LiAlO2 (lithium aluminum oxide) (space group P41212)
functional: r²SCAN
calculated density: 2.63 g/cc
formation energy ΔE_cp relative to the most competing phases: 11 meV/atom
cohesion energy: 5.67 eV atom⁻¹
experiment: density = 2.55 g/cm³ (γ)

ordered ScIn0.5Ga0.5HfN (space group P3m1)
functional: r²SCAN
calculated density: 8.44 g/cc
formation energy ΔE_cp relative to the most competing phases: 60 meV/atom
cohesion energy: 5.74 eV atom⁻¹
Fermi-level density of states: 0.22 per eV per atom

ordered NiGa0.5Al0.5 (space group P-6m2)
functional: r²SCAN
calculated density: 6.43 g/cc
formation energy ΔE_cp relative to the most competing phases: 83 meV/atom
cohesion energy: 4.38 eV atom⁻¹
Fermi-level density of states: 0.36 per eV per atom

BaPbSi2O6 (space group Cmcm)
functional: r²SCAN
calculated density: 5.26 g/cc
formation energy ΔE_cp relative to the most competing phases: -18 meV/atom
cohesion energy: 5.95 eV atom⁻¹